First-principles data

Calculations on hexagonal ordered InSe$_{0.5}$S$_{0.5}$ (P-6m2) (pressurized to 0.5 GPa) with PBE0@PBE yield a computed band gap of 1.75 eV. With SevenNet-0 (machine-learned potential), we obtain for monoclinic Ga$_3$PAsSb (Cm) a volume of 24.3 Å³/atom.